Computed values

Calculations on As at the Ge position in rutile germanium dioxide (charge 0, spin 1/2, about D2h symmetry, nucleus: Ge with 6 O at 1.88 to 1.91 Å, 3.45 Å from the atom with the most spin, mean of 4 alike) with r2SCAN on HSE06 geometries (remark: this charge is never the stable one) yield a CQ(⁷³Ge) of 15.8 MHz and a N↑ − N↓ in the atom's Voronoi cell of 0.006 electrons.